PBEsol run on monoclinic (P21/c) Hf0.5Zr0.5O2 with Ba on 3.12% of the cation sites and compensating vacancies on 1.56% of the O sites, clamped to the polar phase's (001) plane at +1% biaxial strain, in its own lowest orientation, one quasi-random Zr16Hf15BaO63 cell (remark: not checked against measurements) finished: mean strain-clamped static permittivity, electronic plus ionic = 20.6, static permittivity normal to the film at fixed strain, with its long axis along the film's normal and its twofold axis in the film's plane = 17.2, average high-frequency dielectric constant ε∞ = 5.14, smallest principal component of the clamped static dielectric tensor = 16.9, middle eigenvalue of the static dielectric tensor at fixed strain = 22.4, largest eigenvalue of the static dielectric tensor at fixed strain = 22.7
r2SCAN-D4//PBE0-D3(BJ) run on the gas-phase reaction In(iPr-amd)3 → In(iPr-amd)2 + iPr-amd, iPr-amd: N,N'-diisopropylacetamidinato (remark: not checked against measurements) finished: BDE at 298 K = 316.7 kJ mol⁻¹
r2SCAN+rVV10 run on polar orthorhombic (Pca21) Hf0.5Zr0.5O2 with Fe on 6.25% of the cation sites and compensating vacancies on 1.56% of the O sites, stress-free, one quasi-random Hf15Zr15Fe2O63 cell finished: average transverse effective charge Z*T of Fe = 3.69 e, average transverse effective charge Z*T of Hf = 5.24 e, average transverse effective charge Z*T of Zr = 5.33 e, average transverse effective charge Z*T of O = -2.63 e
ωB97M-V//r2SCAN+rVV10 run on β-Si₃N₄ (0001) surface with NH₂ and NH densities of 6.0 and 6.0 nm⁻², respectively, reaction N-H* + SiMe2(NMe2)2 → N-SiMe2(NMe2)* + HNMe2 (first ligand exchange), lateral cell area of 1.50 nm² (remark: r2SCAN+rVV10 missed its lab check on barriers) finished: activation energy from the adsorbed state = 1.76 eV, ΔETS with reactants at infinite separation as reference = 1.12 eV, Ea,rev (from adsorbed products) = 1.91 eV, energetic span δE, max(Ej − Ei) with state j after state i, desorption included = 1.76 eV
r2SCAN+rVV10 run on hydroxylated monoclinic HfO₂(1̄11) with 2.3 terminal and 2.3 bridging OH/nm², reaction O-H* + SiMe3(NEt2) → O-SiMe3* + HNEt2 (first ligand exchange), lateral cell area of 1.31 nm² finished: Bader atomic charge Q(O) of the reacting atom in the transition-state structure = -1.37 e, Bader atomic charge Q(H) of the reacting atom in the transition-state structure = 0.46 e, Bader atomic charge Q(Si) of the reacting atom in the transition-state structure = 2.98 e, Bader atomic charge Q(N) of the reacting atom in the transition-state structure = -1.27 e
r²SCAN run on YAG (Y₃Al₅O₁₂), Cᵢ finished: nearest-neighbor C-O distance (charge state +4) = 1.26 Å, nearest-neighbor C-O distance (charge state +2) = 1.33 Å, nearest-neighbor C-O distance (charge state +1) = 1.34 Å, nearest-neighbor C-O distance (charge state -1) = 1.40 Å, nearest-neighbor C-O distance (charge state -2) = 1.52 Å
RPBE//rev-vdW-DF2 run on AlH(Me-amd) adsorbed on Ir(111), Me-amd: N,N'-dimethylacetamidinate (remark: the same calculation in rev-vdW-DF2 missed its lab check; a bond is so stretched that an adsorbate may be little more than its pieces) finished: formation energy referenced to solid Al and gas-phase CH₄, NH₃ and H₂ = 2.24 eV
ωB97M-V//r2SCAN+rVV10 with a CCSD(T) cluster correction run on OH/H-terminated Si(100)-(2×1), one OH and one H per dimer, with the OH groups all on one side of the row, etch step (*Si)2(*SiH)Si(OH) + HF(g) → (*Si)2SiF(OH) + *SiH2 (HF breaking the Si-Si dimer bond), A = 1.18 nm² per surface cell (remark: r2SCAN+rVV10 missed its lab check on barriers; a higher saddle may lie on the way; a lower path may exist) finished: activation energy from the adsorbed state = 2.17 eV, saddle-point energy relative to the separated reactants = 1.51 eV, backward reaction barrier = 3.01 eV
r²SCAN run on amorphous phase of In-Ga-Zn-O with 10:1:1 cation stoichiometry, In atom (bonded to 5 O; 2.92 Å from the defect) at an O vacancy holding one H (charge +1; as H on metal; the missing O was bonded to 3 In; nearest metals In at 2.1 Å, In at 2.3 Å, In at 2.4 Å, In at 2.9 Å and Zn at 3.2 Å) (remark: such values missed their lab check, which had only other elements; a learned potential made the glass) finished: ¹¹⁵In NQCC (C_Q) = -193 MHz, electric field gradient asymmetry parameter = 0.70
r2SCAN+rVV10 run on α-Al₂O₃(0001) (hydroxylated, bridging OH: 15.3 nm⁻²), band of the O-H stretch of weakly hydrogen-bonded OH bonded to two Al (3 modes per cell) at the reacting site before the step O-H* + O-HfCl3* → (O)2HfCl2* + HCl (earlier: HfCl4 binds at O-H and loses Cl as HCl), A_cell = 1.4 nm² (remark: such values missed their lab check in r2SCAN+rVV10) finished: intensity-weighted mean harmonic frequency = 3723 cm-1, harmonic freq. (deuterated, H → D) = 2711 cm-1
BEEF-vdW on rev-vdW-DF2 geometries run on clean W(110), ordered monolayer of the carboxylic acid C11H5F17O2 (R-COOH → RCOO* + ½ H2, R = 1H,1H,2H,2H-perfluorodecyl), 1-molecule cell, 3.54 molecules/nm² (remark: not checked against measurements) finished: Φ_bare = 5.06 eV
LAK on r2SCAN geometries run on amorphous phase of In-Ga-Zn-O with 1:3:6 cation stoichiometry, Ga atom (bonded to 4 O; 3.03 Å from the defect) at interstitial H (charge -1; as H on metal; nearest metals Ga at 1.6 Å, In at 2.4 Å, Zn at 2.9 Å, Ga at 2.9 Å and Ga at 3.0 Å) (remark: such values missed their lab check; a learned potential made the glass; usually not the lowest form at this charge) finished: NQCC C_Q for Ga-71 = -28.1 MHz